DFT results

When arsenic on the gallium site near the HfO2/GaAs(110) interface (4.9 Å from interface 2 on the GaAs side, lower GaAs (110) abutting HfO2, 4×As coordination) is calculated with DFT-HSE06 (remark: one site in one model; a metastable level; this method missed its lab check), the vertical CTL from q = -1 to q = -2 with respect to the GaAs VBM is 1.26 eV, the E_rel (q: -1 → -2, after the vertical transition) is 0.34 eV, the vertical CTL from q = -2 to q = -1 with respect to the GaAs VBM is 0.59 eV, the E_rel (q: -2 → -1, after the vertical transition) is 0.33 eV and the 1D configuration coordinate offset ΔQ, charge states -1/-2 is 3.8 amu^½ Å.